r2SCAN meta-GGA run on monoclinic neodymium aluminium borate (space group C2/c) finished: isochoric specific heat at 298 K = 0.634 J/(g K)